Computed values

TaTi3N2 (P2_1/m, #11)
functional: r²SCAN
enthalpy of formation: -1.3 eV/atom

Zr6ON2 (Pnnm, #58), (012) surface plane
functional: r²SCAN
surface energy γ: 2.2 J/m²